First-principles data

[transition-state theory on optB88-vdW//r2SCAN+rVV10 (no better than guessing on published processes)] bare Cu(111) as against amorphous HfO2 with 6.7 × 10¹⁴ OH/cm², initial uptake of MoO2Cl2 after the inhibitor acetylacetone (enol) (100 Pa; a layer with a one-molecule gap in each cell wherever it stays), 10 Pa precursor partial pressure (remark: r2SCAN+rVV10 missed its lab check on sticking probabilities; first steps on ideal surfaces, not a film's selectivity; one patch of a glass that a learned potential made; the limits are for a further step that takes 1 s or no time; this approach missed its lab check on selectivity; uptake on Cu(111) may be too high; uptake on HfO2 is rough): lower limit of the common logarithm of the Cu(111)-to-HfO2 uptake-rate ratio at 250 °C = -5.7, upper bound of log_10(r_Cu(111)/r_HfO2), r = uptake rate, at 250 °C = 0.0